First-principles data

low-density amorphous InGaZnO$_4$ (5.24 g/cm³), O atom (bonded to 2 Ga and 1 Zn at 1.83 to 1.97 Å), defect-free, quenched sample 2
functional: LAK on r2SCAN geometries
remark: such values missed their lab check; a learned potential made the glass
¹⁷O NMR quadrupolar coupling parameter C_Q: 5.30 MHz

a-In$_2$O$_3$, O atom (bonded to 4 In; 3.00 Å from the defect) at interstitial H (charge +1; as a hydroxyl; nearest metals In at 2.7 Å, In at 2.7 Å, In at 2.8 Å, In at 3.1 Å and In at 3.3 Å)
functional: HSE06 on r2SCAN geometries
remark: such values missed their lab check; a learned potential made the glass; includes a lasting rearrangement of the glass
¹⁷O NMR quadrupolar coupling parameter C_Q: -3.32 MHz

amorphous ternary oxide containing indium and gallium in a mole ratio of 1 to 2, O atom (bonded to 1 In and 2 Ga; 3.13 Å from the defect) at an O vacancy (charge 0; the missing O was bonded to 1 In and 2 Ga; nearest metals Ga at 1.4 Å, Ga at 2.0 Å, In at 2.1 Å, Ga at 3.4 Å and Ga at 3.4 Å)
functional: r2SCAN
remark: such values missed their lab check; a learned potential made the glass
¹⁷O NMR quadrupolar coupling parameter C_Q: 5.83 MHz
asymmetry parameter of the nuclear quadrupole interaction: 0.12

amorphous In-Ga-Zn oxide (In:Ga:Zn = 2:1:1), O atom (bonded to 2 In and 1 Zn at 1.88 to 2.07 Å), defect-free, quenched sample 5
functional: r2SCAN
remark: such values missed their lab check; a learned potential made the glass
¹⁷O NMR quadrupolar coupling parameter C_Q: 4.69 MHz
asymmetry parameter of the nuclear quadrupole interaction: 0.34